DFT results

Crystal & Space group & Case & Method & Remark & Result \\
\hline
tetragonal Ba2LuWO6 & P4/mmm, no. 123 & - & r²SCAN & - & density of electronic states g(E) within roughly 0.2 eV on either side of the Fermi level 0.247 states/eV per atom \\
Sn2Te3 & P1 & +1% biaxial strain in the (001) plane, other dimensions held & HSE & - & calculated direct band gap 1.036 eV; strain energy 0.718 meV/atom; average of the two in-plane principal stresses (tension taken as positive) 0.296 GPa \\
monoclinic IrAg2Cu2Al5 & Cm, no. 8 & - & DFT-LDA & doubtful: it includes the strain energy of another functional's geometry & enthalpy of formation -0.30 eV per atom \\
tetragonal NiPd5Si3 & I-4m2, no. 119 & -1.5% uniaxial strain along [100] & HSE & - & density of electronic states g(E) within roughly 0.2 eV on either side of the Fermi level 0.319 states/eV per atom; strain energy 1.554 meV/atom; uniaxial stress σ (positive in tension) 1.050 GPa \\
cubic MnFe2Si & Fm-3m, no. 225 & +1.5% biaxial strain in the (001) plane & r²SCAN & doubtful: the run may have ended in a false, metastable or unconverged electronic or spin state & density of electronic states g(E) within roughly 0.2 eV on either side of the Fermi level 0.932 states/eV per atom; ⟨vF⟩ 2.522 10⁵ m/s; spin polarization near the Fermi level -20.42 %; largest on-site spin moment 2.226 μB; average of the two in-plane principal stresses (tension taken as positive) -0.234 GPa \\
orthorhombic GeSnC & Fdd2, no. 43 & - & PET-OMat-S (machine-learned potential) & - & atomic volume 18.9 Å³ per atom \\
orthorhombic ZrSnO4 & Pmm2, no. 25 & - & rigid-ion Morse (force field) & - & atomic volume 12.4 Å³ per atom \\
monoclinic Cr2Mo5 & C2/m, no. 12 & - & MACE-MPA-0 (machine-learned potential) & - & atomic volume 14.7 Å³ per atom \\
monoclinic Ni3InSn3 & Cm, no. 8 & - & MACE-MPA-0 (machine-learned potential) & - & compression modulus 91 GPa \\
orthorhombic elemental chlorine & Cmce, no. 64 & at 3 GPa & GW (G₀W₀@HSE06) & - & calculated Eg 6.02 eV \\
MgAg2GeSe4 & Aem2 & - & HSE & - & calculated Eg 0.00 eV \\
tetragonal magnesium germanium diphosphide & I-42d, no. 122 & +3% biaxial strain in the (001) plane, other dimensions held & HSE & - & mean distance to the closest neighbouring atom 2.425 Å; minimum first-shell coordination distance d_min of Ge 2.365 Å; longest center-to-vertex distance in the Ge coordination polyhedron 2.365 Å \\
trigonal Si5Ge6C & P3m1, no. 156 & - & PET-OMAD-S (machine-learned potential) & - & enthalpy of formation 0.21 eV per atom \\
tetragonal Zr6In2N & P4/mmm, no. 123 & - & GGA-PBEsol & - & calculated Eg 0.00 eV \\
orthorhombic Cu6GaSb & Pmm2, no. 25 & - & AM05 & - & Debye temperature from elastic constants 333.7 K \\
C4H4TlI3N2 & P-1 & - & PET-MAD-S 1.6+D3(BJ) (machine-learned potential) & - & min. optical phonon freq. at Γ (imag. as negative) 19.29 cm-1 \\